Formula; System; Functional; Remark; Result
Yb-substituted wurtzite AlN (25% cation-site substitution); zero external stress, random alloy modelled by one Al36Yb12N48 SQS; DFT-HSE06; not checked against measurements; "lattice constant a 3.273 Å; c-axis lattice constant 5.087 Å"
RP Sr2TiO4; (001) film at -3% biaxial strain, space group Cmce, the ideal Ruddlesden-Popper cell's axes a ≤ b; r2SCAN+rVV10; not checked against measurements; "a 3.760 Å; lattice constant b 3.760 Å; c lattice parameter 12.872 Å; volume per f.u. 90.97 Å³; avg. ∠M–X–M (X = anion linking MX₆ octahedra) 169.5 degrees"